Computed values

(100)-oriented BaCuSbF surface in #129 by r2SCAN+rVV10 => WF 3.5 eV
Li2SnSe2Cl2 in #166 by r2SCAN => net magnetic moment μ 0.0 Bohr magnetons per atom
HgZnTi2O6 in R3 by r2SCAN => net magnetic moment μ 0.0 Bohr magnetons per atom
WSeS in P-6m2, carriers: holes by PBEsol, with HSE06's band energies => acoustic-phonon contribution to the hole resistivity, to the nearest 5% 60 %, hole DOS effective mass from the HSE06 band structure 0.61 m_0
beta-CdTeO3 by r2SCAN => bulk modulus B 56 GPa
MgRh2Se4 in #227 by r2SCAN+rVV10 => G-modulus 31 GPa, Young's modulus E 82 GPa
Cd2NiO4 in C2/m, temperature: 600, bands: hse06, carriers: holes, doping: 19 by phonons at Γ and the response to a field (r2SCAN+U) => static dielectric constant ε_s (AMSET input) 15.2, effective polar-optical-phonon (POP) energy 32 meV
Gd2W3O12 in #230 by r2SCAN (remark: the magnetic order is undecided) => net magnetic moment μ 0.0 Bohr magnetons per atom
Pb3MoO6 in #62 by HSE06 => net magnetic moment μ 0.0 Bohr magnetons per atom
(101)-oriented YCoWO6 surface in #33, no spin by r2SCAN+rVV10 (remark: may be polar) => surface energy per unit area 1.9 J/m2
BeCo2O4 in #227, temperature: 300 by Boltzmann equation in the hybrid HSE06 => directionally averaged HSE06 κ_L at 300 K 75.9 W m⁻¹ K⁻¹, HSE06 Boltzmann-transport lattice thermal conductivity κ_l along the poorest-conducting direction at 300 K 75.90 W m⁻¹ K⁻¹, highest-to-lowest directional ratio of lattice thermal conductivity κ_l at 300 K obtained by solving the BTE with HSE06 1.00, avg. phonon linewidth/frequency (300 K, BTE, HSE06) 0.23 %, relative coherence contribution to the lattice thermal conductivity at 300 K (BTE, HSE06) 0.53 %
perovskite SrVO3 by PBEsol (remark: the magnetic order is undecided) => largest local moment 0.14 μB, magnetization 0.04 T, absolute DOS spin polarization at E_F 7 %, energy of the lowest non-ferromagnetic order relative to the ferromagnetic state 2 meV per magnetic atom